Calculated properties

* amorphous Si$_{28}$B$_{6}$P$_{4}$O$_{75}$ (BPSG, 3 B : 2 P : 14 Si), reaction Si-O + H2 → Si-H + H-O of one molecule with one Si-O bond, one typical bond, r = 1.62 Å, θ(Si–O–Si) = 143°, nearest neighbors of attacked Si: 4 O, of leaving O: 2 Si: PBE0-D3(BJ) on r2SCAN+rVV10 geometries (remark: not checked against measurements; the glass is a bond-switching model) energy of the molecule beside the bond before it reacts (relative to the free gas and the empty glass) -0.01 eV
* amorphous phase of HfAl$_{2}$O$_{5}$, reaction Al-O + H2O → Al-OH + H-O of one molecule with one Al-O bond, at a 1.77 Å scissile bond chosen as representative, where the attacked aluminum has 4 O ligands and the leaving oxygen binds 2 Al and 1 Hf at 113° and 142° to the bond: PBE0-D3(BJ) on r2SCAN+rVV10 geometries (remark: barely checked against measurements; a learned potential made the glass; other bonds change too; probably about 0.2 eV too low, to judge by coupled cluster on molecules; the search is unsure in glasses with a metal; includes the molecule's move from another atom, where it may react more easily; the attacked bond doesn't fully break; a higher saddle may lie on the way) activation barrier (from the molecule's lowest state beside the bond) 0.87 eV
* Cu (Fm-3m), cleavage through a sheet of Mo on Cu sites in the (111) plane, 4.52 Mo per nm² or 1 per 4 primitive cells of the plane, neutral cell, cut between atomic planes 2.06 Å apart: r2SCAN+rVV10 on r2SCAN geometries (remark: not checked against measurements) change in the rigid work of separation per Mo atom (from the pure crystal's) 0.10 eV, peak traction (in rigid separation, estimated at r2SCAN's peak opening) 24.7 GPa, relative change in the peak traction (from the pure crystal's, estimated at r2SCAN's peak opening) 2.6 %
* wurtzite Ga0.75Sc0.25N with La on 12.5% of the cation sites, stress-free, one quasi-random Ga30Sc12La6N48 cell: r2SCAN+rVV10 effective coordination number of Ga 3.9, mean bond length of Ga 1.970 Å, effective coordination number of La 4.2, mean bond length of La 2.352 Å, effective coordination number of Sc 3.9, mean bond length of Sc 2.097 Å
* electron-impact fragmentation of CH$_{3}$CCl$_{3}$ gas into a rearranged CCl$_{3}$CH$_{2}$⁺ cation and the atomic anion H⁻, parent molecule: 1,1,1-trichloroethane: CCSD(T)//ωB97X-D3(BJ) (remark: not checked against measurements) thermochemical threshold energy at 0 K 11.33 eV
* coherent interface of C54 TiSi2(001) with O-terminated α-quartz SiO2(0001), coincidence cell of 1:1 surface cells, in-plane misorientation 0.1°, SiO$_{2}$ slab strained by -2.9% and -3.4%, a axis shortest and c axis longest: r2SCAN meta-GGA (remark: this method missed its lab check; an idealized interface; the partner is strained, as a thick film wouldn't be; the bare oxygen-rich face may have a lower form) work of adhesion 6.09 J/m², work of separation (each face keeping its interfacial atoms) 6.42 J/m²
* α-Al$_{2}$O$_{3}$, carbon on the oxygen site, charge -1, spin 1/2, about C2 symmetry, nucleus: C with 4 Al at 1.88 to 1.97 Å, part of the defect and with the most spin: r2SCAN on HSE06 geometries (remark: in a test radical the isotropic part was over 25% off the all-electron value) isotropic ¹³C hyperfine coupling a 79.1 MHz, axial ¹³C hyperfine coupling b (A∥ = a + 2b) 66.0 MHz
* elementary step SiHF$_{2}$* + * → SiHF* + F* on tetragonal MoSi$_{2}$(112) with Si termination: RPBE//rev-vdW-DF2 (remark: not checked against measurements) reaction energy (each species adsorbed separately) -0.02 eV
* gas-phase silylation IrCp(CO)2 + SiH4 → Ir(SiH3)(CO)2 + CpH: ωB97X-D3(BJ) Ir-Si distance (new bond in the first product) 2.30 Å, Ir-Si Mayer bond order (new bond in the first product) 1.12, Hirshfeld charge on the Ir in the first product -0.03 e, H-C distance (new bond in the second product) 1.11 Å, H-C Mayer bond order (new bond in the second product) 0.92
* dissociation of Zn(C$_{2}$H$_{5}$)(hfac)* into Zn(C$_{2}$H$_{5}$)* and hfac* on Rh(111), hfac: hexafluoroacetylacetonate: harmonic transition-state theory on optB88-vdW//rev-vdW-DF2 (remark: the same calculation in rev-vdW-DF2 missed its lab check on barriers) log10 of the forward rate constant in s⁻¹ (200 °C) 10.8, log10 of the forward rate constant in s⁻¹ (300 °C) 11.2, log10 of the forward rate constant in s⁻¹ (400 °C) 11.5, log10 of the backward rate constant in s⁻¹ (300 °C, per site at unit coverages) 11.7, log10 of the reaction probability per collision from the gas (300 °C) 0.0
* InGaZnO$_{4}$ (amorphous), Zn atom (bonded to 3 O; to 4 O without the defect; 1.90 Å from the defect) at an O vacancy (charge 0; the missing O was bonded to 1 In, 1 Ga and 1 Zn; nearest metals In at 1.8 Å, Zn at 1.9 Å, Ga at 2.3 Å, In at 2.9 Å and In at 3.5 Å): r2SCAN meta-GGA (remark: not checked against measurements; a learned potential made the glass; with the core hole its sign may differ) initial-state Zn 1s binding-energy shift (relative to its element's mean in the defect-free film) 0.64 eV, initial-state Zn 1s binding-energy shift (relative to the same atom without the defect) 0.79 eV
* indium gallium oxide (amorphous, 1 In per 1 Ga), In atom (neighbours O at 2.08, 2.18, 2.20, 2.31 and 2.34 Å; H at 1.81 Å; nearest metal Ga at 3.10 Å; 1.81 Å from the defect) at an O vacancy holding one H (charge +1; as H on metal; the missing O was bonded to 3 In; nearest metals In at 2.0 Å, In at 2.2 Å, In at 2.5 Å, Ga at 3.4 Å and In at 3.4 Å): r2SCAN meta-GGA (remark: not checked against measurements; a learned potential made the glass; without the cell's charged background, about 0.2 eV higher per unit of positive charge; with the core hole its sign may differ) initial-state In 1s binding-energy shift (relative to its element's mean in the defect-free film) 0.50 eV, initial-state In 1s binding-energy shift (relative to the same atom without the defect) 0.39 eV